crystal; symmetry; system; functional; remark; result
ordered Hf0.5Zr0.5O2; Pc; point defect C_O, on the O site with 2 Hf + 2 Zr neighbours at a mean 2.19 Å, net spin 1 μB at charge +5 and 0 μB at charge +4; r²SCAN; "it has rearranged away from the named sites; one charge is never the lowest (negative U); an unsure charge correction; a lower structure may be missing; this method missed its lab check"; "transition level above valence band (+5/+4) 1.02 eV; transition level below conduction band (+5/+4) 3.45 eV"
orthorhombic Co2Si; Pnma; cobalt atoms randomly occupying silicon lattice sites, 6.2 per 100 lattice sites, or 19% of the Si sites, begun with parallel moments, atoms at rest, averaged over directions, two spin channels in parallel; PBEsol + Kubo-Greenwood; "may be somewhat high, as the method gives the perfect crystal a resistivity too; spin mixing could raise it; unreliable and perhaps mostly an artifact, as the method gives even the perfect crystal a sizable resistivity; the host has few or slow carriers, so it may be off severalfold; functionals differ widely on it; any ferromagnetism of this host is weak, and may not be real"; "residual resistivity 96.9 μΩ cm; residual resistivity per defect concentration 16 μΩ cm per % of sites"
SiF2N(CH3)2(ads) → SiFN(CH3)2(ads) + F(ads) on CoSi2(110) with mixed Co/Si termination; -; -; r2SCAN+rVV10//rev-vdW-DF2; "the same calculation in rev-vdW-DF2 missed its lab check; the top lies below the separated reactants or products"; activation barrier from the adsorbed reactant 0.69 eV
cubic Mo3Al; Pm-3n; point defect Ni_Al; PBEsol on r2SCAN geometries; not checked against measurements; solution energy (against bulk Ni and bulk Al) 1.09 eV
Si–N bond-breaking reaction between H2F3⁻ and a cluster mimicking silicon nitride (Si(OH)3-NHSi(OH)3) under aqueous conditions; -; 3 further explicit waters, etchant at 1 mol/L, associative path; ωB97M-V/SMD//B3LYP-D4; this method missed its lab check; "electronic energy of the reactant complex relative to the separated reactants -77.6 kJ/mol; electronic energy of the first transition state relative to the separated reactants (Si-F forms and H transfer) -47.1 kJ/mol; electronic energy of the intermediate relative to the separated reactants (adduct) -115.7 kJ/mol; electronic energy of the second transition state relative to the separated reactants (Si-N breaks and H transfer) -84.1 kJ/mol; electronic energy of the product complex relative to the separated reactants -140.8 kJ/mol"
amorphous Si2N2O surface with 1.7 NH2/nm², 3.4 OH/nm² and 3.4 NH/nm²; -; etch step (*N)(*O)2SiF + HF(g) + NH3(g) → (*N)(*O)SiF2 + *OH + NH3(g) (HF breaking the Si-O back bond, with NH3 as the proton's relay), at the Si that starts bonded to F at 1.59, O at 1.62, O at 1.62 and N at 1.70 Å, whose 1.62 Å bond breaks, 1.18 nm² cell; r2SCAN+rVV10; "one patch of a glass that a learned potential made; one site of one small amorphous model; the saddle covers only a later part of the step; the surface is metastable, as it has a lower form"; zero-point correction to the transition-state energy (relative to the separated reactants) 0.19 eV
wurtzite AlN; -; (V_N + B_Al) complex, net spin 1 μB at charge +2 and 0 μB at charge +1; r²SCAN; this method missed its lab check; "transition level above valence band (+2/+1) 0.91 eV; transition level below conduction band (+2/+1) 3.99 eV"
a-Ta2O5 surface with an areal OH density of 4.7 × 10¹⁴ cm⁻²; -; "reaction O-TiCl3* + H2O → O-TiCl2(OH)* + HCl (co-reactant's ligand exchange; following O-H* + TiCl4 → O-TiCl3* + HCl; the grafted Ti is bonded to two O and one OH of the surface), 1.27 nm² cell"; transition-state theory on r2SCAN+rVV10; "this method missed its lab check on barriers; a higher saddle may lie on the way; one patch of a glass that a learned potential made; the barrier may be largely the molecule's release from another site; the products lie above the transition state"; "log10 of the rate of crossing the barrier in s⁻¹ (from the gas at 1 Torr, per free site, 200 °C) 0.8; log10 of the rate of crossing the barrier in s⁻¹ (from the gas at 1 Torr, per free site, 300 °C) 1.0; log10 of the rate of crossing the barrier in s⁻¹ (from the gas at 1 Torr, per free site, 400 °C) 1.2; log10 of the rate constant of crossing the barrier in s⁻¹ (from the adsorbed state, 100 °C) -1.1; log10 of the rate constant of crossing the barrier in s⁻¹ (from the adsorbed state, 200 °C) 1.8; log10 of the rate constant of crossing the barrier in s⁻¹ (from the adsorbed state, 300 °C) 3.6"
a-In–Ga–Zn–O with cation ratio In:Ga:Zn = 1:3:6; -; O atom (neighbours Zn at 1.89 Å (which has 3 O), Zn at 1.99 Å (5 O), Zn at 2.00 Å (4 O), In at 2.23 Å (5 O)), defect-free, quenched sample 5, 1 eV broadening, energy scale calibrated to ZnO's measured peak; r2SCAN with a full core hole; "not checked against measurements; a learned potential made the glass"; "peak cross-section of the O K-edge absorption (1st of 3 peaks) 0.77 Mb; peak cross-section of the O K-edge absorption (2nd of 3 peaks) 0.94 Mb; peak cross-section of the O K-edge absorption (3rd of 3 peaks) 0.83 Mb"
N2H4* dissociation to NH2NH* and H* on Rh(111) with 1.9 preadsorbed methylcyclopentadienyl groups per nm²; -; 1.57 nm² cell; RPBE//rev-vdW-DF2; any barrier to entering the layer is left out; energy of the transition state relative to the gas-phase reactant 0.75 eV
reaction cyclo[CCCHCHCH]* → CHCHCHCC* on Al/Cu-terminated η2-CuAl(001) (axes b < c < a); -; -; optB88-vdW//rev-vdW-DF2; the same calculation in rev-vdW-DF2 missed its lab check; activation barrier from the adsorbed reactant 1.78 eV
gas-phase dissociative electron attachment e⁻ + InMe2(SiCl3) → InMe2 + SiCl3⁻; -; -; CCSD(T)//ωB97X-D3(BJ); not checked against measurements; thermochemical threshold energy at 0 K -0.07 eV
the reaction Si2H6* → SiH3SiH2* + H* on Si-terminated tetragonal WSi2(112) precovered with 6.4 Br per nm²; -; 1.24 nm² cell; harmonic transition-state theory on RPBE//rev-vdW-DF2; "the layer has a lower arrangement that the search missed; the saddle has no imaginary mode on a rigid slab; the surface itself rearranges; the saddle is mainly another motion than the bond's breaking"; log10 of the reaction probability per collision from the gas (300 °C, if the layer doesn't block it) -22.6
gaseous IrOCl; -; name: chlorooxoiridium; binary-encounter-Bethe (BEB) theory on G0W0 levels//ωB97X-D3(BJ); not checked against measurements; "total electron-impact ionization cross section at 70 eV 10.4 Å²; total electron-impact ionization cross section at 100 eV 10.2 Å²; total electron-impact ionization cross section at 200 eV 8.34 Å²; total electron-impact ionization cross section at 500 eV 5.02 Å²; total electron-impact ionization cross section at 1000 eV 3.07 Å²"
non-crystalline Ga-Zn oxide of metal composition Ga:Zn = 5:1; -; Ga atom (bonded to 4 O at 1.83 to 1.85 Å) (the lower in coupling of 2 such), defect-free, quenched sample 6; LAK on r2SCAN geometries; "such values missed their lab check; a learned potential made the glass; the sign means little, as η is near 1"; quadrupole coupling C_Q of ⁷¹Ga -12.7 MHz
decomposition of Co(CH2CHCH2)(CO)3* to Co(CH2CHCH2)(CO)2* + CO* on H-covered Co/Si-terminated CoSi(100) at 15.4 H/nm²; -; 1.56 nm² cell; RPBE//rev-vdW-DF2; "an adsorbed state may be short-lived; the reactant is unbound in this method, so this means little"; activation barrier from the adsorbed reactant 0.10 eV
gas-phase reaction [Sc(SiH3)3]2 → 2 Sc(SiH3)3; -; -; a collision-limit estimate on ωB97M-V//PBE0-D3(BJ); "not checked against measurements; unsure, as CCSD(T) disagrees"; "log10 of an upper bound on the high-pressure rate constant in s⁻¹ (200 °C) -15.5; log10 of an upper bound on the high-pressure rate constant in s⁻¹ (300 °C) -9.0; log10 of an upper bound on the high-pressure rate constant in s⁻¹ (400 °C) -4.5"
[Mn(H2PO4)(H2O)5]2+ in water; -; "octahedral, quintet, ligand bound by 1 phosphoryl O, protonated at phosphoryl O ×2; ligand, in any protonation state: phosphate"; ωB97M-V/SMD//B3LYP-D4 with no outer waters; -; "intrinsic atomic orbital charge on Mn 1.76 e; intrinsic atomic orbital charge on the H2PO4 ligand -0.50 e; mean intrinsic atomic orbital charge per water ligand 0.15 e; intrinsic atomic orbital charge on the most positive H 0.461 e; spin population on Mn 3.85"
bilayer of GaSe-type GaInS2 (S-Ga-In-S from the bottom) on SnSe2 in AbC BaaB stacking; -; sites lettered from the bottom, anions in capitals, strained to a common lattice; optB86b-vdW; "not checked against measurements; sensitive to the choice of valence shells"; "energy relative to AbC AccA stacking 0.17 meV per unit cell; interlayer spacing between the facing atomic planes 3.062 Å"
cubic Cu; Fm-3m; tantalum atoms randomly occupying copper lattice sites, 2.9 per 100 lattice sites; LDA on PBEsol geometries; -; density of states at the Fermi level 0.34 states/(eV atom)
non-crystalline Ga-Zn oxide of metal composition Ga:Zn = 2:1; -; "O atom (bonded to 2 Ga and 1 Zn; 3.35 Å from the defect) at an O vacancy (charge +2; the missing O was bonded to 2 Ga and 1 Zn; nearest metals Ga at 1.9 Å, Ga at 2.1 Å, Zn at 2.5 Å, Ga at 3.4 Å and Ga at 3.5 Å)"; r²SCAN; "not checked against measurements; a learned potential made the glass; without the cell's charged background, about 0.2 eV higher per unit of positive charge; with the core hole its sign may differ"; "initial-state O 1s binding-energy shift (relative to its element's mean in the defect-free film) 0.08 eV; initial-state O 1s binding-energy shift (relative to the same atom without the defect) 0.08 eV"
a-In–Ga–Zn–O with cation ratio In:Ga:Zn = 5:1:3; -; "O atom (bonded to 2 In and 2 Zn; 3.16 Å from the defect) at interstitial H (charge -1; as a hydroxyl; nearest metals In at 2.3 Å, Zn at 2.5 Å, In at 2.5 Å, In at 2.7 Å and Zn at 3.0 Å)"; r²SCAN; "such values missed their lab check; a learned potential made the glass; metals trap two of the electrons, and in HSE06 such forms are almost never as stable as charge +1; includes a lasting rearrangement of the glass"; "quadrupole coupling C_Q of ¹⁷O 2.06 MHz; field-gradient asymmetry η 0.41"
am-SiO2 with 4.1 F per nm² of surface; -; ligand transfer F* + Si(CH3)3(NMe2) → NMe2* + SiF(CH3)3, which hands NMe2 to a top Si atom (originally bonded to 3 O and 1 F), 1.45 nm² cell; r2SCAN+rVV10; "one patch of a glass that a learned potential made; the surface is metastable, as it has a lower form"; "Bader charge of the reacting F atom at the transition state -0.89 e; Bader charge of the reacting N atom at the transition state -1.54 e"
(110) surface of aluminum, initially bare, with 1.1 bromine atoms added per square nanometer; -; recoil ejection of AlBr from the surface, kick along the outward normal to the group AlBr as a whole, which has 7 Al-Al bonds to the surface and whose Al lies 2.32 Å below the highest atom, 0.90 nm² cell at 0 K, one trajectory after a recoil of 2.765 eV; r2SCAN molecular dynamics; -; "rise of the AlBr (at 23.44 fs) 0.51 Å; rise of the AlBr (at 50.71 fs) 1.04 Å; rise of the AlBr (at 81.88 fs) 1.53 Å; rise of the AlBr (at 120.84 fs) 2.02 Å; rise of the AlBr (at 171.48 fs) 2.50 Å"